| Compound | Space group | Case | Functional | Remark | Result |
|---|---|---|---|---|---|
| W2ReS3Se3 | Cm | - | HSE06+D3(BJ) | - | calculated band gap 0.00 eV |
| GaPt9Mg2 | P4/mmm, #123 | neutral missing Mg atom (V_Mg), 24-atom cell, chemical potentials of the pure elements | OFR2 | doubtful: it includes the strain energy of another functional's geometry | formation energy E_f 3.43 eV |